First-principles data

r2SCAN+rVV10 gives AlMe3 adsorbed on amorphous SiO2 with 2.1 OSiMe3 and 2.1 OH per nm² (coverage 0.69 per nm², intact) (remark: not checked against measurements; distant slab atoms move, so it may depend on the cell's size; one small patch, and a learned potential made the glass; counts from the monomer, though the vapour can be largely dimers; the surface is metastable, as it has a lower form) an electronic adsorption energy ΔE_ads, exothermic negative of -1.13 eV.
RPBE-D3//r2SCAN+rVV10 predicts that InMe3 adsorbed on Si(111), with one CH3 on each top Si atom (coverage 0.87 per nm², intact) (remark: not checked against measurements) has an electronic adsorption energy ΔE_ads, exothermic negative of -0.42 eV.
rev-vdW-DF2//r2SCAN+rVV10 predicts that SiMe3Cl adsorbed on hydroxylated monoclinic HfO2(001), with 7.6 bridging OH per nm² (coverage 0.95 per nm², intact) (remark: not checked against measurements; at best metastable, as a reacted form is lower in r2SCAN+rVV10) has an electronic adsorption energy ΔE_ads, exothermic negative of -0.54 eV.
rev-vdW-DF2//r2SCAN+rVV10 predicts that pyrrole adsorbed on fluorinated α-Al2O3(0001), with 15.3 bridging F per nm² (coverage 0.73 per nm², intact) (remark: not checked against measurements) has an electronic adsorption energy ΔE_ads, exothermic negative of -0.28 eV.